Simulation summary

We ran ωB97M-V without VV10//ωB97X-D3(BJ) on gaseous AlCl3(NH3) (name: amminetrichloroaluminium) and found that its electric dipole moment is 6.11 D.
When gaseous As(SiH3)2 (name: bis(silyl)arsenic) is calculated with ωB97M-V without VV10//ωB97X-D3(BJ), the electric dipole moment is 0.15 D.
We ran transition-state theory on optB88-vdW//r2SCAN+rVV10 on MoO2Br2 adsorbed on amorphous MoO3, OH coverage 4.1 nm⁻² (native MoOx model) (1.46 nm² slab cell, gas phase at 10 Pa) (remark: not checked against measurements; one patch of a glass that a learned potential made) and found that its log10(equilibrium coverage) of the molecularly adsorbed species at 250 °C, as a fraction of sites and with reactions neglected is -5.1.
When Si_{In} in zinc-blende indium(III) arsenide [F-43m, #216] (q = +1) is calculated with PBEsol (partly with r2SCAN force constants) + T-matrix (remark: not checked against measurements; the defect's scattering is probably a little low; a weak resonance can come from the cell's size; the host's gap nearly or wholly closes in this functional), the resonance frequency for phonon scattering is 2.4 THz.